Calculated properties

Calculations on Cd3HgS4 in Amm2 with HSE06 hybrid DFT yield a theoretical direct band gap of 1.765 eV and a median energy of optical transitions of 6.658 eV. Calculations on YSc2Al2N5 in C2/m ((001)-plane biaxial strain: -0.5%) with DFT-LDA yield a theoretical direct band gap of 1.053 eV. Calculations on CuCN in P6mm (on the lattice of AuCN) with rev-vdW-DF2 (remark: doubtful: two programs disagree under rev-vdW-DF2) yield a theoretical direct band gap of 1.782 eV. With mBJ, we obtain for HgCdSeTe in R3m (lattice parameters set to HgMgSeTe values) a theoretical direct band gap of 0.317 eV.